Simulation summary

Calculations on the Br + Au system (two neutral atoms in free space) (different orbitals for different spins, lowest state found) with scalar-relativistic LDA (remark: unlike r2SCAN's) yield a net number of unpaired spins at a separation of 0.35 Å of 2.

Calculations on randomly placed Al atoms on Mo sites in monoclinic Al<sub>8</sub>Mo<sub>3</sub> (No. 12) (concentration 22% on the molybdenum sublattice, 6.1 per 100 sites overall) with r2SCAN on PBEsol geometries yield a g(E<sub>F</sub>), electronic density of states per atom at the Fermi level of 0.29 states/(eV atom).

Calculations on Ag at the Ga position (Ag<sub>Ga</sub>) in monoclinic gallium sesquioxide (ground-state structure at each charge state q) with HSE06 (remark: the supercell may bias an open shell's anisotropy; not checked against measurements) yield a dΔE_f/dε for (001) in-plane biaxial strain (positive in tension), q = -1, ε<sub>F</sub> = 0 at the VBM of -180 meV/% and a strain sensitivity of the charged-state formation energy at the VBM, q = -1, uniaxial tensile stress along [100], signed per unit tensile strain of -18 meV/%.

With r²SCAN, we obtain for a free-standing 1.12 nm thick (10-10) film of MoP (P-6m2) (8 atomic layers, unlike faces with the top one P-terminated, with 9.7 Cl atoms/nm² adsorbed in an ordered layer on the top face) (remark: this method missed its lab check on elements' work functions) an electron work function W, mean of the top and bottom sides of 4.58 eV.

Calculations on a Zn atom (neighbours O at 1.98, 1.99, 2.16, 2.22 and 2.34 Å; nearest metal Ga at 3.22 Å; 2.44 Å from the defect) at interstitial H (charge +1; as a hydroxyl; nearest metals Ga at 2.4 Å, Ga at 2.4 Å, Zn at 2.4 Å, Ga at 2.7 Å and Zn at 2.9 Å) in amorphous In-Ga-Zn-O (In:Ga:Zn = 1:2:1) with LAK ΔSCF on r2SCAN geometries (remark: not checked against measurements; a learned potential made the glass; without the cell's charged background, about 0.2 eV higher per unit of positive charge) yield a Zn 2p binding energy relative to the average for zinc in the defect-free film of 0.41 eV.

With r2SCAN+rVV10//rev-vdW-DF2, we obtain for the reaction H2* → 2 H* on Al-terminated θ-CuAl2(001) precovered with 8.2 CH3 per nm² (1.46 nm² surface supercell) (remark: not checked against measurements) a surface reaction energy ΔE, each adsorbate in its own cell of -0.25 eV.

With GGA-PBEsol, we obtain for randomly placed Si atoms on Co sites in cubic cobalt monosilicide (No. 198) (concentration 24% on the cobalt sublattice, 12.0 per 100 sites overall) (remark: the lattice partly rebuilt itself on relaxing; a cell changed shape, which a film might not allow; not fully relaxed) a root mean square deviation (RMSD) of atomic positions from the lattice sites of 0.73 angstrom and a largest principal strain against the perfect crystal at equal volume (in any cell, uncertain by up to 2 points) of 8.7 %.

Calculations on Ir (single atom) / free-standing pristine 1L 1H-WSe<sub>2</sub> (adatom at its adsorption site, supercell with 81 sheet atoms) with r2SCAN+rVV10 yield a highest occupied level relative to vacuum on the atom side of -4.88 eV and an E<sub>LUMO</sub> − E<sub>vac</sub> (atom side) of -4.50 eV.

With r²SCAN, we obtain for an In atom (bonded to 4 O and 1 H; to 4 O without the defect; 1.88 Å from the defect) at an O vacancy holding two H (charge 0; as two H on metals; the missing O was bonded to 2 In and 1 Ga; nearest metals Ga at 1.8 Å, In at 2.1 Å, Zn at 3.0 Å, In at 3.2 Å and Zn at 3.4 Å) in amorphous In-Ga-Zn oxide (In:Ga:Zn = 5:1:6) (remark: not checked against measurements; a learned potential made the glass; includes a lasting rearrangement of the glass; with the core hole its sign may differ) an initial-state In 1s core-level shift (CLS) from the mean In binding energy in the defect-free film of 0.40 eV and an initial-state In 1s core-level binding energy shift relative to the same atom in the defect-free structure of 0.42 eV.

With rev-vdW-DF2, we obtain for surface-bound Al(CH<sub>3</sub>) on the (211) facet of rhodium (1.07 nm² surface supercell) a work function at an adsorbate density of 0.9 nm⁻² of 5.09 eV, an average Bader charge per adsorbate at a coverage of 0.9 nm⁻² of 1.25 e, a work function at an adsorbate density of 3.7 nm⁻² of 5.03 eV, an average Bader charge per adsorbate at a coverage of 3.7 nm⁻² of 1.25 e, a work function at an adsorbate density of 5.6 nm⁻² of 4.85 eV and an average Bader charge per adsorbate at a coverage of 5.6 nm⁻² of 1.23 e.

With scalar-relativistic CCSD(T), we obtain for an isolated pair of neutral C and Zn atoms (lowest electronic state found, head-on collision, by centre-of-mass energy) (remark: not checked against measurements) a distance of closest approach at 1 eV of 1.533 angstrom, a distance of closest approach at 3 eV of 1.413 angstrom, a distance of closest approach at 10 eV of 1.212 angstrom, a distance of closest approach at 30 eV of 0.984 angstrom, a distance of closest approach at 100 eV of 0.726 angstrom and a distance of closest approach at 300 eV of 0.535 angstrom.

Calculations on the reaction HN(CH3)2* → N(CH3)2* + H* on Al-terminated RuAl(100) with RPBE//rev-vdW-DF2 yield an intrinsic activation energy of the surface step, from the adsorbed reactant of 1.08 eV and an apparent activation energy relative to the gas-phase reactant of 0.61 eV.

Calculations on one H2 molecule in amorphous-phase AlN with rev-vdW-DF2 on r2SCAN+rVV10 geometries (remark: not checked against measurements; a learned potential made the glass; for the intact gas, which may also react with the glass) yield an insertion energy at the most favorable site (from the gas phase, negative when bound, median across 5 cells) of 0.61 eV.

With harmonic transition-state theory on optB88-vdW//rev-vdW-DF2, we obtain for the surface reaction Mo(NH<sub>2</sub>)Br<sub>2</sub>(ads) + H(ads) → Mo(NH<sub>2</sub>)Br(ads) + HBr(ads) on Mo/N-terminated β-Mo<sub>2</sub>N(001) (remark: the same calculation in rev-vdW-DF2 missed its lab check on barriers; close to its periodic image, so may depend on the cell's size; no saddle, and the path may rise further) a lg(k<sub>f</sub>/s⁻¹) at 200 °C, site-normalised, unit coverages of -10.6, a lg(k<sub>f</sub>/s⁻¹) at 300 °C, site-normalised, unit coverages of -6.4 and a lg(k<sub>f</sub>/s⁻¹) at 400 °C, site-normalised, unit coverages of -3.4.

Calculations on a Ga atom (bonded to 5 O at 1.87 to 2.04 Å) in underdense amorphous InGaZnO<sub>4</sub> of density 4.75 g/cm³ (defect-free, melt-quenched sample 1) with r2SCAN with semicore states (remark: such values missed their lab check; a learned potential made the glass) yield a nuclear quadrupole coupling constant C_Q of ⁷¹Ga of 6.7 MHz.

Calculations on Be-doped tetragonal (P42/nmc) Hf<sub>0.5</sub>Zr<sub>0.5</sub>O<sub>2</sub> with Be on 6.25% of cation sites and compensating vacancies on 3.12% of O sites (unstressed, disorder represented by a single Hf<sub>15</sub>Zr<sub>15</sub>Be<sub>2</sub>O<sub>62</sub> quasirandom cell) with GGA-PBEsol (remark: not checked against measurements) yield a computed band gap E<sub>g</sub> (counting any defect levels) of 4.08 eV.